Relaxed structures from a DFT study of In on P's site near the interface of Al2O3 on In-terminated InP(001)

They can include metastable forms and reference structures, such as a clean host or a free molecule. Learned potentials proposed many of the starting structures, and made any amorphous part.

A periodic cell (Al58H2In57O98P47, charge +4), relaxed in HSE06:
262
Lattice="11.8136 0 0 0 11.8136 0 0.3338 0.4991 31.6408" pbc="T T T"
H 4.414 1.498 0.038
O 7.832 10.902 0.195
In 2.96 2.678 0.315
In 0.266 11.449 0.329
In 5.854 0.118 0.429
In 11.385 3.465 0.562
In 8.762 9.252 0.949
In 3.036 8.903 1.141
P 4.495 4.513 1.414
P 7.438 1.73 1.637
P 7.352 7.338 1.711
P 1.511 1.306 1.851
P 1.341 7.318 1.978
P 4.606 10.496 2.074
P 10.526 10.565 2.105
In 5.928 3.187 3.089
In 8.866 0.285 3.244
In 3.131 5.784 3.186
In 0.117 2.859 3.386
In 6.009 8.869 3.422
In 3.061 0.109 3.512
In 0.092 9.017 3.526
In 8.648 6.272 3.581
P 4.581 1.703 4.719
P 1.549 4.484 4.684
P 4.41 7.411 4.716
P 7.496 10.477 4.708
P 10.314 1.633 4.823
P 7.373 4.505 4.753
P 10.401 7.494 4.852
P 1.585 10.458 4.924
In 5.996 0.14 6.226
In 11.851 0.152 6.318
In 3.045 3.067 6.265
In 8.891 3.124 6.331
In 0.099 5.969 6.278
In 5.924 6.025 6.287
In 3.051 8.934 6.334
In 8.911 9.051 6.314
P 1.541 1.635 7.713
P 7.431 1.608 7.726
P 4.469 4.561 7.729
P 10.397 4.574 7.736
P 1.531 7.484 7.725
P 7.413 7.539 7.689
P 4.52 10.484 7.693
P 10.392 10.49 7.752
In 8.919 0.162 9.245
In 5.966 3.102 9.223
In 11.882 3.1 9.236
In 3.018 6.045 9.238
In 8.919 6.091 9.202
In 5.969 9.023 9.225
In 11.874 8.995 9.219
In 3.022 11.955 9.199
P 7.444 4.613 10.639
P 1.517 10.505 10.642
P 4.473 1.642 10.652
P 10.405 1.633 10.679
P 1.513 4.611 10.672
P 4.499 7.529 10.662
P 10.395 7.54 10.669
P 7.441 10.495 10.671
In 5.989 0.205 12.137
In 3 3.139 12.129
In 8.938 3.16 12.126
In 2.979 9.002 12.099
In 5.998 6.085 12.175
In 11.868 6.083 12.191
In 8.918 9.018 12.152
In 11.875 11.971 12.189
P 4.466 10.497 13.482
P 1.504 1.724 13.598
P 7.457 1.72 13.573
P 4.489 4.599 13.587
P 10.397 4.598 13.639
P 7.496 7.535 13.65
P 1.518 7.591 13.633
P 10.355 10.499 13.62
In 3.045 12.021 14.922
In 3.017 6.077 15.05
In 5.997 9.133 14.974
In 8.918 0.247 15.063
In 5.951 3.139 15.09
In 11.775 8.996 15.132
In 11.843 3.154 15.179
In 8.962 6.037 15.18
P 4.606 7.557 16.429
P 1.414 10.716 16.361
P 4.626 1.453 16.463
P 7.274 10.744 16.455
P 10.387 1.622 16.639
P 7.43 4.555 16.635
P 1.569 4.665 16.576
P 10.485 7.428 16.73
In 2.977 9.1 17.437
In 8.805 9.096 17.527
In 3.037 2.917 17.672
In 6.325 6.42 17.947
In 0.33 0.44 18.137
In 8.82 2.957 18.152
O 1.478 7.949 18.331
In 0.482 6.159 18.407
In 6.02 0.348 18.454
O 7.269 8.108 18.582
O 1.468 2.042 18.79
O 7.706 1.426 19.169
O 4.404 3.335 19.17
H 9.599 3.982 19.301
O 2.652 10.16 19.271
O 8.58 10.245 19.328
O 3.31 5.999 19.668
Al 1.274 9.007 19.702
O 4.296 0.712 19.779
O 5.597 10.283 19.78
O 0.626 4.62 19.895
Al 7.091 9.312 19.875
O 11.384 9.38 19.943
Al 4.54 4.848 19.994
O 6.021 5.84 19.954
O 11.475 11.82 20.057
Al 1.069 2.952 20.233
Al 10.046 10.676 20.276
Al 3.927 10.874 20.295
O 11.71 6.999 20.606
Al 4.321 2.262 20.748
Al 7.897 1.476 20.97
O 11.377 2.497 21.07
Al 3.02 6.839 21.124
O 2.234 8.371 21.064
O 6.19 2.236 21.173
O 2.543 2.978 21.216
O 9.465 0.5 21.327
Al 0.385 5.543 21.364
O 7.104 8.275 21.365
Al 6.15 6.752 21.5
Al 10.928 8.381 21.455
O 4.692 4.074 21.602
O 9.543 9.59 21.58
Al 11.334 0.789 21.709
O 8.468 3.116 21.719
O 3.118 10.724 21.958
Al 10.192 3.316 22.136
Al 6.643 3.746 22.128
O 2.044 5.694 22.143
O 4.485 6.925 22.114
O 7.26 12.076 22.23
O 4.203 1.257 22.385
O 10.864 4.95 22.382
O 1.17 0.979 22.577
Al 3.026 4.119 22.563
O 6.864 5.506 22.558
O 9.812 7.443 22.607
Al 8.429 8.632 22.634
O 0.297 9.12 22.632
Al 2.118 9.318 22.563
Al 5.881 1.187 22.831
Al 2.79 0.368 23.019
Al 8.91 11.623 23.018
O 10.804 11.572 23.199
O 10.86 2.502 23.562
O 6.435 2.792 23.623
Al 10.169 6.077 23.61
O 1.573 3.78 23.74
O 2.874 8.182 23.724
O 8.507 10.062 23.82
Al 0.864 2.162 23.891
O 4.077 4.785 23.907
Al 3.805 6.628 23.909
Al 11.722 10.289 23.91
O 7.588 7.782 24.017
Al 7.129 6.108 24.243
O 1.724 10.389 24.19
O 8.781 1.169 24.26
O 8.868 5.282 24.482
O 2.785 1.161 24.619
O 11.625 6.431 24.594
O 6.058 0.582 24.662
Al 7.279 1.849 24.826
Al 1.132 5.207 24.757
O 5.299 6.948 24.799
Al 10.225 1.799 25.169
Al 2.34 9.025 25.168
Al 8.151 9.042 25.232
O 2.526 6.123 25.303
O 12.025 1.621 25.44
Al 5 4.5 25.365
O 6.714 4.842 25.444
O 10.94 9.659 25.366
O 6.34 9.661 25.566
O 9.398 7.699 25.776
Al 11.295 7.837 25.836
Al 8.45 4.25 25.921
Al 5.358 8.271 25.96
Al 3.736 1.343 26.062
Al 6.117 11.325 26.052
O 4.552 2.963 26.209
O 10.145 3.445 26.154
O 7.79 2.596 26.308
O 1.18 8.413 26.337
O 3.675 8.828 26.302
O 1.049 4.406 26.372
O 9.742 0.61 26.61
O 8.536 9.86 26.832
Al 10.233 10.629 26.784
O 4.619 11.805 26.85
Al 0.799 1.079 26.939
O 4.414 5.373 26.917
Al 2.562 5.32 26.98
Al 11.498 3.722 27.25
O 11.017 6.626 27.242
Al 9.257 6.769 27.243
O 12.093 11.29 27.152
O 6.455 7.608 27.256
O 2.45 1.382 27.37
O 8.518 5.191 27.474
O 7 12.111 27.454
Al 8.409 1.397 27.638
Al 2.562 8.178 27.645
Al 4.64 3.627 27.926
O 11.711 2.131 28.102
O 1.867 6.572 28.066
Al 5.424 6.401 28.174
Al 7.559 9.043 28.163
O 10.771 9.614 28.309
O 2.928 4.102 28.385
O 4.09 7.628 28.505
Al 12.046 6.318 28.586
O 8.775 7.654 28.638
Al 0.435 10.446 28.631
Al 5.489 11.949 28.564
O 4.791 2.029 28.704
O 5.944 4.695 28.655
O 5.957 9.865 28.654
O 11.945 4.556 28.844
O 1.929 9.494 28.834
O 8.258 2.808 28.909
Al 7.673 4.461 28.855
Al 3.178 1.42 28.983
O 9.31 0.608 29.234
Al 10.928 1.302 29.467
Al 5.147 8.582 29.544
Al 9.912 8.683 29.541
O 3.754 11.653 29.486
Al 1.644 3.839 29.558
O 8.399 9.751 29.645
O 11.463 7.345 29.849
O 6.088 7.131 29.89
O 12.03 11.766 29.879
O 6.519 12.16 30.042
Al 2.934 10.263 30.072
Al 8.118 11.393 30.075
O 2.194 2.241 30.156
O 8.001 4.84 30.585
O 4.119 9.194 30.806
O 10.776 2.407 30.877
In 8.691 2.839 30.995
O 1.672 4.525 31.187
O 10.478 9.151 31.183
In 0.434 8.191 31.517
O 1.838 10.283 31.485
In 6.679 6.141 31.576

A periodic cell (Al58H2In57O98P47, charge +1, net moment 1 μB), relaxed in HSE06:
262
Lattice="11.8136 0 0 0 11.8136 0 0.3338 0.4991 31.6408" pbc="T T T"
In 0.414 0.163 0.062
In 11.193 6.806 0.128
O 7.835 10.929 0.136
In 5.967 0.248 0.403
In 3.035 2.917 0.602
In 11.29 4.148 0.785
In 8.879 9.398 1.003
In 2.974 9.171 1.099
P 4.579 4.73 1.595
P 7.531 1.84 1.655
P 7.43 7.454 1.763
P 1.385 7.487 1.876
P 1.572 1.467 2.003
P 10.696 10.791 1.955
P 4.699 10.62 2.059
In 6.022 3.275 3.138
In 9.01 0.368 3.218
In 3.048 6.086 3.228
In 0.077 3.107 3.303
In 6.061 8.982 3.414
In 0.159 9.154 3.388
In 3.139 0.211 3.499
In 8.756 6.361 3.587
P 1.627 4.587 4.738
P 7.586 10.577 4.712
P 10.423 1.73 4.841
P 4.66 1.787 4.766
P 7.474 4.603 4.799
P 4.501 7.541 4.787
P 10.501 7.633 4.837
P 1.645 10.539 4.912
In 6.082 0.22 6.215
In 0.178 6.07 6.244
In 0.113 0.24 6.278
In 3.111 3.175 6.253
In 8.984 3.181 6.322
In 6 6.116 6.289
In 3.101 9.042 6.33
In 8.99 9.138 6.289
P 1.612 1.717 7.723
P 10.468 4.672 7.74
P 7.496 7.627 7.709
P 4.586 10.577 7.714
P 7.504 1.687 7.752
P 4.55 4.642 7.756
P 1.593 7.575 7.75
P 10.469 10.573 7.76
In 3.076 0.221 9.188
In 8.984 0.223 9.23
In 0.125 3.175 9.208
In 6.028 3.169 9.22
In 3.073 6.116 9.223
In 8.981 6.159 9.192
In 0.112 9.067 9.21
In 6.024 9.094 9.209
P 4.529 1.708 10.67
P 10.464 1.702 10.684
P 1.569 4.675 10.682
P 7.505 4.679 10.656
P 4.555 7.595 10.672
P 10.45 7.605 10.688
P 1.571 10.573 10.656
P 7.498 10.558 10.682
In 6.032 0.254 12.13
In 3.04 3.191 12.124
In 8.985 3.209 12.12
In 3.019 9.052 12.088
In 8.958 9.068 12.149
In 11.915 0.213 12.179
In 6.039 6.136 12.166
In 11.911 6.13 12.184
P 4.506 10.54 13.49
P 1.543 1.77 13.611
P 7.5 1.765 13.581
P 4.528 4.649 13.597
P 1.56 7.636 13.643
P 10.394 10.548 13.629
P 10.438 4.644 13.651
P 7.534 7.581 13.662
In 3.07 0.235 14.92
In 6.019 9.16 14.975
In 8.944 0.281 15.066
In 5.979 3.171 15.083
In 3.039 6.107 15.053
In 11.801 9.026 15.128
In 11.87 3.184 15.181
In 8.99 6.072 15.181
P 4.628 7.583 16.441
P 1.439 10.739 16.372
P 4.653 1.48 16.46
P 7.299 10.766 16.461
P 10.413 1.649 16.65
P 7.457 4.577 16.639
P 1.591 4.692 16.588
P 10.514 7.453 16.738
In 2.982 9.107 17.447
In 8.819 9.105 17.527
In 3.042 2.922 17.665
In 6.329 6.419 17.957
In 0.326 0.433 18.154
In 8.833 2.97 18.159
O 1.491 7.951 18.346
In 6.029 0.346 18.446
In 0.498 6.157 18.441
O 7.29 8.102 18.578
O 1.486 2.028 18.783
O 7.725 1.419 19.15
O 4.403 3.321 19.171
H 9.594 4.01 19.308
O 2.659 10.149 19.291
O 8.586 10.238 19.333
O 3.302 5.978 19.677
Al 1.284 9.005 19.721
O 4.302 0.687 19.768
O 5.602 10.257 19.78
O 0.64 4.589 19.901
Al 7.101 9.295 19.881
Al 4.534 4.828 20.007
O 6.007 5.831 19.956
O 11.387 9.344 19.955
O 11.485 11.787 20.067
Al 1.074 2.917 20.235
Al 10.054 10.649 20.295
Al 3.944 10.851 20.308
O 11.693 6.947 20.602
Al 4.332 2.239 20.748
Al 7.904 1.441 20.954
O 11.366 2.462 21.023
O 6.196 2.206 21.148
Al 3.011 6.807 21.142
O 2.227 8.341 21.078
O 2.543 2.931 21.225
O 9.468 0.46 21.318
Al 0.373 5.496 21.379
O 7.091 8.239 21.352
Al 6.135 6.721 21.521
Al 10.916 8.333 21.458
O 4.683 4.033 21.602
O 9.526 9.534 21.569
Al 11.321 0.774 21.743
O 8.473 3.074 21.701
O 3.126 10.672 21.971
Al 10.197 3.26 22.125
Al 6.644 3.693 22.134
O 2.035 5.653 22.139
O 4.471 6.892 22.131
O 7.252 12.005 22.161
O 4.223 1.197 22.359
O 10.842 4.898 22.377
O 1.171 0.918 22.542
Al 3.006 4.079 22.58
O 6.848 5.453 22.55
O 9.792 7.387 22.599
Al 8.409 8.577 22.631
O 0.283 9.065 22.628
Al 2.103 9.274 22.595
Al 5.9 1.117 22.822
Al 8.888 11.565 23.006
Al 2.794 12.154 22.98
O 10.783 11.492 23.185
O 10.887 2.379 23.493
O 6.442 2.716 23.604
Al 10.136 6.018 23.616
O 1.542 3.734 23.734
O 2.827 8.113 23.749
O 8.453 10.004 23.801
Al 0.928 2.069 23.919
O 4.057 4.736 23.907
Al 3.754 6.566 23.944
Al 11.692 10.218 23.924
O 7.536 7.715 23.981
O 8.761 1.145 24.192
O 1.695 10.32 24.207
Al 7.103 6.038 24.25
O 2.723 1.203 24.549
O 8.829 5.213 24.465
O 6.088 0.485 24.598
O 11.6 6.362 24.575
Al 7.265 1.779 24.833
Al 1.088 5.126 24.801
O 5.246 6.864 24.836
Al 10.213 1.723 25.131
Al 2.28 8.948 25.208
Al 8.077 8.975 25.221
O 2.493 6.028 25.334
O 10.869 9.556 25.327
O 12.001 1.52 25.412
Al 4.943 4.506 25.413
O 6.674 4.773 25.434
O 6.257 9.582 25.529
O 9.327 7.617 25.76
Al 11.232 7.758 25.843
Al 8.423 4.178 25.928
Al 3.646 1.343 26.046
Al 5.296 8.197 26.008
Al 6.062 11.259 26.024
O 10.129 3.383 26.086
O 4.474 2.95 26.206
O 7.761 2.534 26.309
O 3.612 8.743 26.33
O 1.006 4.307 26.395
O 1.111 8.332 26.354
O 9.688 0.531 26.515
O 4.55 11.789 26.732
O 8.451 9.804 26.793
Al 10.162 10.553 26.762
Al 0.706 0.969 26.942
O 4.355 5.31 26.988
Al 2.502 5.219 27.05
O 12.044 11.153 27.064
O 10.956 6.473 27.171
Al 9.199 6.684 27.239
O 2.36 1.347 27.317
Al 11.434 3.626 27.273
O 6.41 7.519 27.251
O 6.92 12.093 27.401
O 8.473 5.103 27.472
Al 8.385 1.329 27.647
Al 2.518 8.1 27.709
O 11.567 2.008 28.042
Al 4.587 3.594 27.964
O 1.801 6.493 28.076
Al 7.506 8.976 28.162
O 10.68 9.513 28.239
Al 5.414 6.351 28.252
O 2.857 3.999 28.468
O 4.052 7.552 28.528
Al 5.41 11.946 28.526
Al 11.963 6.228 28.559
O 8.699 7.592 28.599
O 5.899 9.796 28.582
Al 0.383 10.288 28.56
O 4.711 1.984 28.672
O 5.938 4.622 28.671
O 1.912 9.437 28.831
Al 7.677 4.35 28.906
O 11.899 4.459 28.865
Al 3.075 1.391 28.952
O 8.399 2.759 28.96
O 9.226 12.22 29.054
O 3.726 11.614 29.296
Al 10.827 1.065 29.377
Al 9.859 8.591 29.534
Al 5.072 8.575 29.554
O 8.331 9.682 29.624
Al 1.556 3.719 29.683
O 11.323 7.329 29.688
O 11.982 11.586 29.732
O 6.04 7.129 29.914
Al 2.872 10.331 30.049
Al 8.041 11.329 30.033
O 6.442 12.103 30.011
O 1.949 2.034 30.109
O 7.994 4.894 30.581
O 4.05 9.239 30.773
O 10.885 1.954 30.881
In 9.163 3.15 31.186
O 10.284 8.87 31.249
O 1.707 4.444 31.276
O 2.094 10.864 31.507
H 4.703 2.267 31.617
In 6.732 6.219 31.624

A periodic cell (Al58H2In57O98P47), relaxed in HSE06:
262
Lattice="11.8136 0 0 0 11.8136 0 0.3338 0.4991 31.6408" pbc="T T T"
In 0.383 0.197 0.035
O 7.85 10.938 0.107
In 11.243 6.923 0.162
In 6.046 0.321 0.369
In 3.046 2.953 0.624
In 11.352 4.321 0.875
In 8.912 9.435 0.989
In 3.036 9.28 1.105
P 4.619 4.74 1.629
P 7.567 1.868 1.703
P 7.483 7.454 1.734
P 1.484 7.574 1.881
P 1.556 1.512 2.01
P 10.719 10.812 1.985
P 4.772 10.71 2.057
In 9.039 0.402 3.247
In 6.059 3.275 3.174
In 3.102 6.139 3.231
In 0.138 3.233 3.338
In 6.115 9.013 3.379
In 0.209 9.185 3.397
In 3.157 0.269 3.485
In 8.852 6.36 3.537
P 7.624 10.592 4.73
P 4.68 1.81 4.8
P 10.484 1.782 4.841
P 1.718 4.643 4.792
P 7.529 4.643 4.798
P 4.564 7.585 4.79
P 10.548 7.656 4.846
P 1.689 10.581 4.921
In 6.113 0.236 6.216
In 0.152 0.28 6.274
In 3.164 3.209 6.293
In 9.024 3.208 6.314
In 0.223 6.104 6.254
In 6.056 6.15 6.28
In 3.145 9.075 6.321
In 9.033 9.154 6.289
P 1.646 1.745 7.743
P 10.505 4.698 7.749
P 7.538 7.652 7.725
P 4.62 10.6 7.731
P 7.539 1.712 7.752
P 4.611 4.682 7.776
P 1.637 7.612 7.761
P 10.508 10.602 7.761
In 3.105 0.242 9.194
In 9.014 0.244 9.224
In 0.152 3.198 9.214
In 6.07 3.19 9.225
In 3.109 6.141 9.223
In 9.016 6.178 9.197
In 0.144 9.096 9.209
In 6.057 9.112 9.213
P 4.56 1.731 10.676
P 10.488 1.722 10.691
P 1.599 4.699 10.686
P 7.539 4.699 10.669
P 4.585 7.617 10.683
P 10.482 7.629 10.694
P 1.598 10.596 10.668
P 7.528 10.581 10.687
In 6.055 0.268 12.131
In 3.063 3.207 12.123
In 9.009 3.222 12.126
In 3.039 9.066 12.091
In 8.98 9.084 12.149
In 11.934 0.229 12.182
In 6.062 6.15 12.168
In 11.935 6.147 12.184
P 4.526 10.554 13.492
P 1.562 1.787 13.613
P 7.519 1.779 13.587
P 4.546 4.665 13.601
P 1.578 7.652 13.649
P 10.412 10.563 13.636
P 10.459 4.66 13.655
P 7.554 7.596 13.666
In 3.082 0.242 14.918
In 6.029 9.167 14.977
In 8.954 0.288 15.07
In 5.991 3.18 15.082
In 3.05 6.116 15.054
In 11.811 9.034 15.132
In 11.881 3.193 15.181
In 9.002 6.083 15.182
P 4.635 7.591 16.445
P 1.451 10.746 16.372
P 4.661 1.489 16.455
P 7.307 10.771 16.463
P 10.424 1.656 16.65
P 7.468 4.585 16.637
P 1.595 4.703 16.588
P 10.523 7.461 16.742
In 2.982 9.107 17.453
In 8.82 9.105 17.531
In 3.035 2.921 17.651
In 6.33 6.416 17.959
In 0.325 0.426 18.158
In 8.84 2.972 18.158
O 1.485 7.954 18.345
In 6.024 0.345 18.442
In 0.501 6.155 18.452
O 7.29 8.1 18.577
O 1.484 2.026 18.772
O 7.733 1.411 19.128
O 4.389 3.318 19.16
H 9.591 4.02 19.304
O 2.65 10.144 19.296
O 8.583 10.232 19.333
O 4.287 0.676 19.745
O 3.284 5.972 19.674
Al 1.275 9.002 19.726
O 5.595 10.248 19.778
O 0.63 4.578 19.898
Al 7.097 9.289 19.885
Al 4.517 4.822 20.003
O 5.99 5.825 19.951
O 11.376 9.329 19.958
O 11.489 11.771 20.066
Al 1.064 2.906 20.227
Al 10.052 10.64 20.299
Al 3.937 10.844 20.309
O 11.678 6.928 20.597
Al 4.317 2.229 20.731
Al 7.899 1.421 20.934
O 11.35 2.448 20.996
O 6.183 2.184 21.108
Al 2.996 6.794 21.145
O 2.215 8.328 21.078
O 2.531 2.921 21.219
O 9.463 0.439 21.299
O 7.078 8.223 21.347
Al 0.357 5.479 21.38
Al 6.12 6.706 21.524
Al 10.902 8.313 21.46
O 4.672 4.014 21.591
O 9.508 9.516 21.567
O 8.461 3.053 21.676
Al 11.31 0.769 21.752
O 3.117 10.651 21.972
Al 10.184 3.24 22.109
Al 6.622 3.669 22.11
O 2.02 5.636 22.132
O 4.457 6.877 22.129
O 7.237 11.965 22.108
O 4.206 1.17 22.326
O 10.825 4.877 22.372
O 1.163 0.903 22.528
O 6.832 5.427 22.536
Al 2.986 4.063 22.581
O 9.779 7.362 22.594
Al 8.394 8.549 22.632
O 0.271 9.033 22.629
Al 2.089 9.254 22.602
Al 5.884 1.073 22.779
Al 8.88 11.517 22.976
Al 2.781 12.14 22.969
O 10.776 11.448 23.159
O 10.883 2.331 23.453
O 6.416 2.672 23.555
Al 10.117 5.994 23.622
O 1.519 3.718 23.732
O 2.806 8.089 23.753
O 8.43 9.971 23.795
Al 0.928 2.043 23.922
O 4.04 4.718 23.9
Al 11.675 10.185 23.927
Al 3.73 6.544 23.955
O 7.515 7.681 23.971
O 8.758 1.111 24.121
Al 7.094 6 24.244
O 1.679 10.295 24.207
O 8.806 5.177 24.449
O 6.079 0.431 24.54
O 2.703 1.206 24.527
O 11.579 6.333 24.582
Al 7.26 1.728 24.758
Al 1.064 5.097 24.821
O 5.22 6.839 24.845
Al 10.19 1.696 25.106
Al 2.259 8.922 25.218
Al 8.051 8.942 25.224
O 2.475 5.998 25.342
O 10.841 9.516 25.316
O 11.98 1.494 25.401
Al 4.916 4.503 25.421
O 6.649 4.745 25.422
O 6.229 9.548 25.519
O 9.3 7.574 25.761
Al 8.403 4.137 25.926
Al 11.205 7.73 25.859
Al 3.603 1.342 26.045
Al 5.275 8.166 26.025
Al 6.017 11.234 25.988
O 10.124 3.364 26.052
O 7.755 2.485 26.203
O 4.433 2.945 26.203
O 3.589 8.715 26.338
O 9.659 0.488 26.448
O 0.985 4.279 26.409
O 1.088 8.304 26.356
O 4.505 11.774 26.686
O 8.429 9.767 26.791
Al 10.135 10.528 26.755
Al 0.654 0.949 26.95
O 4.339 5.298 27
O 12.018 11.122 27.034
Al 2.482 5.195 27.071
O 10.934 6.447 27.184
Al 9.17 6.644 27.25
O 2.313 1.338 27.309
Al 11.397 3.603 27.284
O 6.398 7.488 27.254
O 6.874 12.059 27.355
O 8.45 5.065 27.469
Al 8.352 1.289 27.585
Al 2.5 8.075 27.725
O 11.507 1.983 28.038
Al 4.576 3.579 27.971
O 1.773 6.474 28.089
Al 7.489 8.944 28.169
O 10.668 9.472 28.216
Al 5.416 6.32 28.272
O 2.846 3.985 28.481
O 4.038 7.526 28.538
Al 0.357 10.275 28.544
Al 5.388 11.937 28.509
Al 11.932 6.205 28.583
O 8.686 7.567 28.605
O 5.88 9.763 28.574
O 4.68 1.956 28.652
O 5.935 4.588 28.677
O 8.35 2.662 28.755
O 1.884 9.414 28.835
Al 3.038 1.378 28.944
Al 7.684 4.23 28.915
O 11.886 4.435 28.874
O 9.208 12.124 28.971
O 3.695 11.596 29.262
Al 10.75 1.042 29.381
Al 9.85 8.577 29.532
Al 5.054 8.557 29.564
O 8.304 9.642 29.638
Al 1.546 3.726 29.709
O 11.28 7.292 29.718
O 11.972 11.586 29.689
O 6.024 7.108 29.924
Al 2.843 10.327 30.045
Al 8.03 11.307 30.006
O 6.426 12.08 29.993
O 1.926 2.035 30.111
O 7.989 4.79 30.585
O 4.031 9.247 30.77
O 10.82 1.843 30.915
O 10.355 8.976 31.209
O 1.728 4.476 31.286
O 2.092 10.904 31.503
H 4.71 2.334 31.595
In 9.506 3.443 31.555
In 6.762 6.157 31.597
